DFT results

compound; symmetry; system; functional; electronic density of states near the Fermi level (within about 0.4 eV) [states/eV per atom]
InGa₅NPBi₄; Pmm2; in the unit cell of InGa₅NPSb₄; HSE06 hybrid DFT; 0.073
BiGaAlAs₃; C222₁; -; DFT-LDA; 0.248